With HSE06, we obtain for Mn_Al in AlAs a distance between Mn and its nearest neighbor As in the +1 charge state of 2.49 Å, a Δr(Mn) from the lattice site, q = +1 of 0.01 Å, a distance between Mn and its nearest neighbor As in the 0 charge state of 2.49 Å, a Δr(Mn) from the lattice site, q = 0 of 0.02 Å, a distance between Mn and its nearest neighbor As in the -1 charge state of 2.51 Å and a Δr(Mn) from the lattice site, q = -1 of 0.02 Å.
Calculations on Mn_Ga in CuAu-ordered Ga0.5Al0.5As (P-4m2) (atomically ordered alloy) with HSE06 yield a distance between Mn and its nearest neighbor As in the 0 charge state of 2.50 Å, a Δr(Mn) from the lattice site, q = 0 of 0.01 Å, a distance between Mn and its nearest neighbor As in the -1 charge state of 2.52 Å and a Δr(Mn) from the lattice site, q = -1 of 0.01 Å.